At the PBEsol level, La2CoRh2Ni (C2/m) shows a density of states within about 0.4 eV of the Fermi level of 0.903 states/eV per atom, a shear modulus (Hill average) of 39.82 GPa, a Young's modulus (Hill average) of 109.1 GPa, a highest zone-centre vibration of the computed cell of 246.8 cm⁻¹, an energy of mixing from La2Rh3Ni and La2Co3Ni in the R-3m structure of -2.042 meV/atom and a Poisson's ratio (Hill average) of 0.370.

According to r2SCAN, CsRbMgCdP2 (Pmm2) has a mean electronic relative permittivity of 6.486 and a long-wavelength refractive index (mean over directions) of 2.547.

According to HSE06, PtPd (Pmmn) has a calculated band gap of 0.00 eV.

At the DD-RSH-CAM level, K2AlH5 (P4/mmm) shows a calculated smallest direct gap of 5.388 eV.

According to HSE06, TeO3 (R-3c) (-1.5% uniaxial strain along [0001]) has a calculated smallest direct gap of 3.037 eV.

At the MACE-MPA-0 (machine-learned potential) level, Ca2CuSnN (P4/mmm) shows a bulk modulus of 50 GPa.

According to r2SCAN, BaPt3Ni2 (P6/mmm) has an energy of formation of -0.45 eV per atom.

When Hf2Si (I4/mcm) is measured, the density is 11.685 g/cm³ (X-ray) and a = 6.48, c = 5.21 Å (tetragonal). At the r2SCAN level, Hf2Si (I4/mcm) shows a density of 11.50 g/cm³, a mean distance to the nearest neighbour of 2.724 Å, a lattice constant a of 6.555 Å, a lattice constant c of 5.175 Å and a mean distance from the Hf site to its 15 nearest neighbours of 3.167 Å.

At the r2SCAN level, Sr2PdAl (R3m) shows a lattice constant a of 4.381 Å, a lattice constant c of 25.00 Å, a density of 3.700 g/cm³ and a mean distance to the nearest neighbour of 2.934 Å.

At the rVV10 level, Sn2Te3 (P-3m1) shows a lowest optical phonon at the zone centre (negative if imaginary) of 35.47 cm⁻¹.

At the PBEsol level, Sr2ScNbO6 (C2/m) (applied [001]–[010] shear of +3.6%) shows an energy relative to the unstrained cell of 2.276 meV/atom and a shear stress of 1.806 GPa.

According to optB88-vdW, Ba2Fe2OS2F2 (I4/mmm) (remark: doubtful: it includes the strain energy of another functional's geometry) has an energy of formation of -2.38 eV per atom.

According to r2SCAN, brownmillerite-type Sr2In2O5 (-0.8% uniaxial deformation along [100]) has a static permittivity of 12.7.

According to LDA, BaTa2Se6 (P-31m) (remark: without LO-TO splitting) has a top optical phonon of 234 cm⁻¹.

According to HSE06, NaSr2LaTe4 (P2/m) (remark: without LO-TO splitting) has a top optical phonon of 157 cm⁻¹.

According to r2SCAN, TiNbCr4 (F-43m) has a density of states within about 0.2 eV of the Fermi level of 0.585 states/eV per atom.

According to PBEsol, γ-MoC (P-6m2) (+3% biaxial strain parallel to (10-10), zero out-of-plane strain) has a density of states within about 0.2 eV of the Fermi level of 0.229 states/eV per atom, a mean Fermi velocity of 5.200 10⁵ m/s, an energy relative to the unstrained cell of 50.06 meV/atom and a mean in-plane stress, positive in tension of 24.59 GPa.

According to PBEsol, ordered In0.8Ga0.2P (I-4) (remark: doubtful) has a mean electronic relative permittivity of 11.35, a mean lattice thermal conductivity at 300 K of 35.00 W/(m K), a lattice thermal conductivity across the c axis at 300 K of 35.24 W/(m K), a lattice thermal conductivity along the c axis at 300 K of 34.52 W/(m K), a mean lattice thermal conductivity at 300 K with a single isotope of each element of 35.34 W/(m K) and a long-wavelength refractive index (mean over directions) of 3.369.

According to PBEsol, AuAlSe2 (P42/m) (remark: without LO-TO splitting) has a top optical phonon of 419 cm⁻¹.

According to rVV10, HfZrSe3Te (P3m1) (under uniaxial strain of -2.25% in the [1-100] direction, other dimensions fixed) has a lowest optical phonon at the zone centre (negative if imaginary) of 23.07 cm⁻¹.

At the r2SCAN level, MgZn3Se2Te2 (P3m1) (at 8 GPa) shows a volume of 23.7 Å³ per atom.

At the vdW-DF2 level, TaW3Mo4 (Pmm2) shows a volume of 17.5 Å³ per atom.

According to HSE06, HfAuZn2 (Fm-3m) has a volume of 16.5 Å³ per atom.

At the HISS+SOC level, Hf3CO2 (Immm) (biaxial ε_∥ = +1%, (001) plane) shows a volume of 12.1 Å³ per atom.

According to r2SCAN, tetragonal HfO2 (-1% uniaxial deformation along [110]) has a mean transverse strain of 0.220 %.

At the PBEsol level, Sc3In2Al2N7 (R-3m) (-1% biaxial strain in the (0001) plane) (remark: without LO-TO splitting) shows a top optical phonon of 703 cm⁻¹.

In experiments on unstrained Ga2S3 (Cc), the band gap is 2.8 eV. At the HSE06 level, monoclinic Ga2S3 (-1.5% uniaxial deformation along [010]) shows a calculated band gap of 2.92 eV.

At the HSE06 level, K2SrSnS4 (I-42m) shows a calculated smallest direct gap of 3.538 eV.

At the r2SCAN level, HfPdZnSi2 (I-4m2) shows a calculated band gap of 0.00 eV.

At the r²SCAN+D3(BJ)-ATM level, YScCu2O2Se2 (P4mm) shows a lowest optical phonon at the zone centre (negative if imaginary) of 50.44 cm⁻¹, a mean electronic relative permittivity of 7.820 and a long-wavelength refractive index (mean over directions) of 2.796.

According to PBEsol, Zr2VRe (R-3m) has a bulk modulus of 155 GPa.

According to HISS+SOC, Au2Bi2O2SSe (P4mm) has a calculated band gap of 0.81 eV.